## SnGe₆Pb (space group Pm), (100) in-plane biaxial strain of -2%
MACE-MPA-0 (machine-learned potential) results
E_strain: 7.406 meV atom⁻¹
mean biaxial stress (tension positive): -2.287 GPa

## boron nitride, isolated sheet, +2.4% uniaxial strain along the shortest lattice vector
PET-MAD-S 1.6 (machine-learned potential) results
E_strain: 11.67 meV atom⁻¹
σ2D (uniaxial, tensile positive): 5.611 N/m